First-principles data

C18H8N4O2 (space group C2/m), at 2 GPa
functional: MACE-MPA-0+D3(BJ) (machine-learned potential)
lowest optical-branch frequency at the BZ center (negative for an imaginary mode): 53.11 cm⁻¹

RuBaN3 (space group C2/m, no. 12)
functional: PET-OMAD-S (machine-learned potential)
lowest optical-branch frequency at the BZ center (negative for an imaginary mode): 67.50 cm⁻¹

SnIn4Te4 (space group Pa-3, no. 205)
functional: DFT (LDA)
lowest optical-branch frequency at the BZ center (negative for an imaginary mode): 23.77 cm⁻¹

Al2LiAgO4 (space group P-6m2)
functional: SevenNet-l3i5 (machine-learned potential)
lowest optical-branch frequency at the BZ center (negative for an imaginary mode): -188.5 cm⁻¹

Pt3La2Mg2 (space group R-3m, no. 166)
functional: PET-OMat-S (machine-learned potential)
lowest optical-branch frequency at the BZ center (negative for an imaginary mode): 40.22 cm⁻¹

Sn3Mn2La9 (space group P-3m1, no. 164)
functional: PET-OMat-S (machine-learned potential)
lowest optical-branch frequency at the BZ center (negative for an imaginary mode): -97.01 cm⁻¹

AlAuS2 (space group R3m, no. 160)
functional: DFT-PBEsol
lowest optical-branch frequency at the BZ center (negative for an imaginary mode): -78.52 cm⁻¹
strong-absorption edge at α = 10 × 10⁴ cm⁻¹: 2.065 eV
reflectivity R(λ = 589 nm): 37.62 %
n(589 nm): 4.104
extinction coefficient at 589 nm: 0.519
n(193 nm): 2.626

Mo3Nb2N5 (space group P-6m2, no. 187)
functional: PET-OMat-S (machine-learned potential)
lowest optical-branch frequency at the BZ center (negative for an imaginary mode): 84.19 cm⁻¹

AuNaSr2O4 (space group P4/mmm, no. 123)
functional: SevenNet-l3i5 (machine-learned potential)
lowest optical-branch frequency at the BZ center (negative for an imaginary mode): 57.61 cm⁻¹

GaNiSc (space group P-62m, no. 189)
functional: PET-OMat-S (machine-learned potential)
lowest optical-branch frequency at the BZ center (negative for an imaginary mode): 122.2 cm⁻¹

C16H10ZnN4O2 (space group P-1, no. 2), pressurized to 1 GPa
functional: PET-OMAD-S+D3(BJ) (machine-learned potential)
lowest optical-branch frequency at the BZ center (negative for an imaginary mode): -79.33 cm⁻¹

AgRh7 (space group Fm-3m, no. 225)
functional: BEEF-vdW
lowest optical-branch frequency at the BZ center (negative for an imaginary mode): 86.85 cm⁻¹

LiO2I (space group Cmcm, no. 63)
functional: MACE-MPA-0+D3(BJ) (machine-learned potential)
lowest optical-branch frequency at the BZ center (negative for an imaginary mode): 57.77 cm⁻¹

Ir2CoCuAl2 (space group P4mm)
functional: PET-OMat-S (machine-learned potential)
lowest optical-branch frequency at the BZ center (negative for an imaginary mode): 56.92 cm⁻¹

PdCoNi2B4 (space group Pm)
functional: PET-OMat-S (machine-learned potential)
lowest optical-branch frequency at the BZ center (negative for an imaginary mode): 147.1 cm⁻¹

MgRb2Cl2Br2 (space group I4/mmm, no. 139)
functional: SevenNet-l3i5 (machine-learned potential)
lowest optical-branch frequency at the BZ center (negative for an imaginary mode): 42.77 cm⁻¹

C5H5N3O (space group P-1, no. 2), pressurized to 2 GPa
functional: rVV10
lowest optical-branch frequency at the BZ center (negative for an imaginary mode): 63.43 cm⁻¹

CoV7 (space group I4/mmm, no. 139)
functional: DFT-PBEsol
lowest optical-branch frequency at the BZ center (negative for an imaginary mode): 162.8 cm⁻¹

BaCe2O4 (space group Cmcm)
functional: MACE-MPA-0 (machine-learned potential)
lowest optical-branch frequency at the BZ center (negative for an imaginary mode): 44.53 cm⁻¹

TiLi2Na2S2O2 (space group C2/m, no. 12)
functional: MACE-MPA-0 (machine-learned potential)
lowest optical-branch frequency at the BZ center (negative for an imaginary mode): -280.6 cm⁻¹

Cd2SbCl (space group R3m, no. 160)
functional: DFT-PBEsol
lowest optical-branch frequency at the BZ center (negative for an imaginary mode): 16.80 cm⁻¹

NiGeF4 (space group C2/c, no. 15)
functional: PET-OMat-S (machine-learned potential)
lowest optical-branch frequency at the BZ center (negative for an imaginary mode): -115.7 cm⁻¹

Pd2LaCaSi4 (space group Amm2, no. 38)
functional: PET-OMat-S (machine-learned potential)
lowest optical-branch frequency at the BZ center (negative for an imaginary mode): 67.41 cm⁻¹

Sc8Sn4TeSe3 (space group R-3m)
functional: DFT-PBEsol
lowest optical-branch frequency at the BZ center (negative for an imaginary mode): 44.14 cm⁻¹

C8H10 (space group Pbca, no. 61), (100) plane strained biaxially by -3%
functional: r2SCAN+D3(BJ)
lowest optical-branch frequency at the BZ center (negative for an imaginary mode): 18.60 cm⁻¹

Ni9Co2Fe (space group P4/mmm, no. 123)
functional: DFT (LDA)
lowest optical-branch frequency at the BZ center (negative for an imaginary mode): 122.6 cm⁻¹

AlNi2Mg (space group P4/mmm, no. 123)
functional: DFT-HSE06
lowest optical-branch frequency at the BZ center (negative for an imaginary mode): 164.3 cm⁻¹

Ta6WSi (space group Pm-3)
functional: DFT-HSE06
lowest optical-branch frequency at the BZ center (negative for an imaginary mode): 93.51 cm⁻¹

SnIn2Pt6Sb (space group P-6m2, no. 187)
functional: SevenNet-0 (machine-learned potential)
lowest optical-branch frequency at the BZ center (negative for an imaginary mode): -55.76 cm⁻¹

NiPt2Ta (space group Pmmn, no. 59)
functional: DFT-PBEsol
lowest optical-branch frequency at the BZ center (negative for an imaginary mode): 92.38 cm⁻¹

Ta2LuYN4O2 (space group Fmm2, no. 42)
functional: MACE-MPA-0+D3(BJ) (machine-learned potential)
lowest optical-branch frequency at the BZ center (negative for an imaginary mode): -199.0 cm⁻¹

CCl3F3Si (space group C2/m, no. 12), pressurized to 1.5 GPa
functional: HSE06+D3
lowest optical-branch frequency at the BZ center (negative for an imaginary mode): 18.09 cm⁻¹